Q: What does GGA-PBEsol give for SnInYBr6 (space group P312)?
A: The unit-cell parameter a is 7.407 Å, the c-axis lattice parameter is 6.827 Å, the ρ is 4.106 g/cm^3, the average nearest-neighbor distance is 2.852 Å and the minimum nearest-neighbour distance is 2.783 Å.

Task: estimate the PET-OMat-S (machine-learned potential) result for Sn6AuPd8 (space group R-3) (remark: without LO-TO splitting).
Answer: ω_max(Γ) 181 cm^-1

Q: What does HISS give for RhKRb2F6(110) surface (space group Fm-3m) (film thickness 6.3 Å)?
A: The E_vac − E_CBM is 1.27 eV.

Task: estimate the MVS result for the (100) surface of BaMg2Si2 (space group I4/mmm) (11.5 Å film).
Answer: calculated band-gap energy 0.00 eV

Task: estimate the GGA-PBEsol result for a neutral Sc-on-Ga antisite (Sc_{Ga}) (14-fold site) in Ga3CoSc (space group Pm-3m) (30 atoms per supercell).
Answer: DOS near EF (about ±0.4 eV) 0.579 states/eV per atom

Task: estimate the SG4 result for Al4InN2P3(11-20) surface (space group R3m) (film thickness 3.6 Å) (remark: doubtful: it includes the strain energy of another functional's geometry).
Answer: E_surf 0.57 J m-2

Q: What does rMS-RPBEl give for SnNbHf(100) surface (space group I4/mmm) (film thickness 6.0 Å) (remark: doubtful: it includes the strain energy of another functional's geometry)?
A: The E_surf is 1.98 J m-2.

Task: estimate the r²SCAN result for a neutral In-on-Cu antisite (In_{Cu}) in InCuCl4 (space group I-4) (30 atoms per supercell).
Answer: mean outward displacement of first-shell atoms from the defect site 0.638 Å and max. displacement of host atoms 0.656 Å

Q: What does HSE give for IrCs2Cl4Br2 (space group I4/mmm)?
A: The net magnetic moment μ is 0.11 μ_B/atom.

Task: estimate the GGA-PBEsol result for ZnCd5S5Se (space group Cm).
Answer: formation energy per atom -0.65 eV/atom

Q: What does r²SCAN give for the (110) surface of TiW2Mn (space group F-43m) (8.6 Å film) (remark: doubtful)?
A: The E_surf is 2.63 J m-2.

Q: What does MACE-MPA-0 (machine-learned potential) give for Rh3CoTiMg3 (space group I212121)?
A: The GH is 60.47 GPa, the E_VRH is 156.7 GPa, the maximum zone-centre phonon frequency ω_max of the modelled cell is 332.5 cm^-1, the energy relative to the composition-weighted average of Mg3TiRh4 and Mg3TiCo4 in their P4/mmm forms is 1.447 meV/atom, the Poisson's ratio (Voigt–Reuss–Hill average) is 0.296 and the longitudinal sound velocity vl (polycrystalline) is 5.500 km s⁻¹.

Q: What does r²SCAN give for Zn4Ag3Pt(110) surface (space group P4/mmm) (film thickness 10.2 Å)?
A: The workfunction is 4.60 eV.

Q: What does optB88-vdW give for a sheet of TaWS3Te (space group Cm) (2 layers)?
A: The DOS near EF (about ±0.2 eV) is 0.553 states/eV per atom.

Task: estimate the PET-MAD-S 1.6 (machine-learned potential) result for the (11-20) surface of KTlAu2Te2 (space group P-3m1) (7.0 Å film).
Answer: E_surf 0.22 J m-2

Q: What does HSE give for a neutral W-on-Se antisite (W_{Se}) (site 2 of 3) in Sn3WS5Se3 (space group Cm) (pure-element reservoirs, 24-atom supercell) (remark: doubtful: it includes the strain energy of another functional's geometry)?
A: The formation enthalpy is 3.97 eV.

Q: What does GGA-PBEsol give for Ni2Co2Fe (space group R3m)?
A: The lowest zone-center optical phonon frequency (negative if imaginary) is 75.75 cm^-1.

Q: What does BLYP give for a neutral Au-on-Zr antisite (Au_{Zr}) in Al3AuPt2Zr3 (space group P31m) (pure-element reservoirs, 54-atom supercell) (remark: doubtful: it includes the strain energy of another functional's geometry)?
A: The formation enthalpy is 1.21 eV.

Task: estimate the MACE-MPA-0+D3(BJ) (machine-learned potential) result for In5Ga3P4As4 (space group Cm).
Answer: bulk elastic modulus 67 GPa

Q: What does GGA-PBEsol give for Zr3Sn2Se8 (space group C2/m)?
A: The unit-cell parameter a is 14.40 Å, the b lattice parameter is 7.612 Å and the c-axis lattice parameter is 6.684 Å.

Task: estimate the HSE result for a Pb-on-Al substitution (Pb_{Al}) (next to 6 Al, 3 Hf and 3 Nb) in Al2NbHf3C2 (space group P3m1) (1/8 substitution).
Answer: DOS near EF (about ±0.4 eV) 0.231 states/eV per atom

Q: What does GGA-PBEsol give for Cu2Au (space group I4/mmm)?
A: The DOS near EF (about ±0.4 eV) is 0.307 states/eV per atom.

Task: estimate the LDA result for tetragonal KBH4(001) surface (film thickness 9.8 Å).
Answer: E_vac − E_CBM 1.31 eV

Q: What does r²SCAN give for AlVF5(001) surface (space group Immm) (film thickness 11.3 Å)?
A: The net magnetic moment μ is 0.43 μ_B/atom.

Q: What does PBEsol+SOC give for a Na-on-Sn substitution (Na_{Sn}) in LiNbO3-type SnZnO3 (space group R3c) (Na doping level: 25%)?
A: The net spin magnetization integrated over the cell is 2.999 Bohr magnetons, the largest on-site spin moment is 0.395 Bohr magnetons and the maximum absolute local orbital moment is 0.011 Bohr magnetons.

Q: What does GGA-PBEsol give for Cu3Au-type SnNi3?
A: The DOS near EF (about ±0.4 eV) is 0.848 states/eV per atom.

Task: estimate the HSE12s result for a nanosheet of InSiS3 (space group P-31m) (2-layer-thick film).
Answer: calculated band-gap energy 2.72 eV

Task: estimate the GGA-PBEsol result for the (11-20) surface of Cd2ZnSe3 (space group P3m1) (4.2 Å film).
Answer: E_vac − E_CBM 3.74 eV

Q: What does MACE-MPA-0 (machine-learned potential) give for Sn4Cu4Pd7Ni (space group P-43m)?
A: The atomic volume is 15.5 A^3/atom.

Q: What does SG4 give for BeMg3C2 (space group Pn-3m)?
A: The formation energy per atom is 0.40 eV/atom.

Task: estimate the r²SCAN result for Ta2ScLuO8 (space group C2).
Answer: calculated largest eigenvalue gap in the neighborhood of the Fermi level 4.293 eV and calculated E_LUMO − E_HOMO 4.293 eV

Q: What does PET-MAD-S 1.6 (machine-learned potential) give for InHg2RbTe4 (space group I222)?
A: The atomic volume is 39.7 A^3/atom.